## ordered Ca3Sn0.5Ge0.5O [Fm-3m]
PBEsol+D3 results
ΔE_mix vs. Pm-3m Ca3SnO and Pm-3m Ca3GeO: 4.153 meV/atom
highest phonon frequency at q = 0 for the cell used in the calculation: 386.8 cm-1